First-principles data

When Ag4Au5Sb (P3m1, no. 156) (at 8 GPa) is calculated with PBEsol, the density of states within about 0.2 eV of the Fermi level is 0.266 states/eV per atom.
When CuGaMgPt (F-43m, no. 216) is calculated with WC, the density of states within about 0.2 eV of the Fermi level is 0.301 states/eV per atom and the mean Fermi velocity is 10.60 10⁵ m/s.
We ran TM on AsSb2Te (R-3m, no. 166) (remark: doubtful) and found that its density of states within about 0.2 eV of the Fermi level is 0.549 states/eV per atom and its mean Fermi velocity is 10.32 10⁵ m/s.
We ran r2SCAN-L on CrMnV6 (Cmmm, no. 65) (at 5 GPa) and found that its density of states within about 0.2 eV of the Fermi level is 1.239 states/eV per atom.
When FeCo5Ga2 (I4/mmm) (+2% uniaxial strain along [100]) is calculated with PBEsol, the density of states within about 0.2 eV of the Fermi level is 0.965 states/eV per atom, the spin polarisation near the Fermi level is -57.69 %, the largest spin moment on one atom is 2.703 μB, the energy relative to the unstrained cell is 2.706 meV/atom and the uniaxial stress, positive in tension is 4.035 GPa.
When Dy2O2Se (P-3m1) is calculated with PBEsol, the density of states within about 0.2 eV of the Fermi level is 2.490 states/eV per atom, the spin polarisation near the Fermi level is -99.97 % and the largest spin moment on one atom is 4.803 μB. In experiments on Dy2O2Se (P-3m1), the ordered moment is 9 μB (for Dy, 1.5 K).
We ran rSCAN on Al4Hf2Zr (I4/mmm, no. 139) and found that its density of states within about 0.2 eV of the Fermi level is 0.541 states/eV per atom.
When TiHfN2 (R-3m) (at 6 GPa) is calculated with PBEsol, the density of states within about 0.2 eV of the Fermi level is 0.377 states/eV per atom and the mean Fermi velocity is 6.840 10⁵ m/s.
When HfIr (P4/mmm, no. 123) is calculated with WC+SOC, the density of states within about 0.2 eV of the Fermi level is 0.774 states/eV per atom and the mean Fermi velocity is 4.978 10⁵ m/s.
When As4BeGe2Hg (I-42m, no. 121) is calculated with WC, the density of states within about 0.2 eV of the Fermi level is 0.077 states/eV per atom.
When D1a MoNi4 is calculated with rMS-RPBEl, the density of states within about 0.2 eV of the Fermi level is 1.027 states/eV per atom.
We ran WC on BaPtSe6Te (P312, no. 149) and found that its density of states within about 0.2 eV of the Fermi level is 0.444 states/eV per atom.
We ran WC on AsCuOPd (P4/nmm, no. 129) (+1.5% biaxial strain in the (001) plane) and found that its density of states within about 0.2 eV of the Fermi level is 0.538 states/eV per atom.
When STeTi (P3m1, no. 156) (+3.6% biaxial strain in the (0001) plane, other dimensions held) is calculated with LDA, the density of states within about 0.2 eV of the Fermi level is 0.515 states/eV per atom.
When ClK2N2 (C2/m, no. 12) (+0.75% uniaxial strain along [100]) is calculated with LDA, the density of states within about 0.2 eV of the Fermi level is 0.483 states/eV per atom, the energy relative to the unstrained cell is 0.079 meV/atom and the uniaxial stress, positive in tension is 0.133 GPa.
When Au2Cu (Cmcm, no. 63) (+2% biaxial strain in the (001) plane) is calculated with mBEEF, the density of states within about 0.2 eV of the Fermi level is 0.281 states/eV per atom.
We ran r2SCAN on FeMn2Te4 (C2/m, no. 12) and found that its density of states within about 0.2 eV of the Fermi level is 0.474 states/eV per atom, its spin polarisation near the Fermi level is 22.88 % and its largest spin moment on one atom is 3.782 μB.
When BaSrPt (P4/nmm) is calculated with WC, the density of states within about 0.2 eV of the Fermi level is 0.622 states/eV per atom.
When CaCrRh2 (P4/mmm) (at 9 GPa) is calculated with OFR2, the density of states within about 0.2 eV of the Fermi level is 0.620 states/eV per atom, the mean Fermi velocity is 3.856 10⁵ m/s, the spin polarisation near the Fermi level is 29.52 % and the largest spin moment on one atom is 2.089 μB.
We ran HSE06 on AgAuZn2 (P4/mmm, no. 123) and found that its density of states within about 0.2 eV of the Fermi level is 0.190 states/eV per atom and its mean Fermi velocity is 16.55 10⁵ m/s.
When W3Mo3Ni2 (P4mm) is calculated with r2SCAN+rVV10, the density of states within about 0.2 eV of the Fermi level is 0.757 states/eV per atom.
We ran AM05 on hafnium nitride (P-62m, no. 189) and found that its density of states within about 0.2 eV of the Fermi level is 0.615 states/eV per atom.
We ran r2SCAN on In3GaNAs3 (R3m) and found that its density of states within about 0.2 eV of the Fermi level is 0.114 states/eV per atom.
We ran PBEsol on Mg5Pd4Pt (P4/mmm, no. 123) (remark: doubtful) and found that its density of states within about 0.2 eV of the Fermi level is 0.254 states/eV per atom.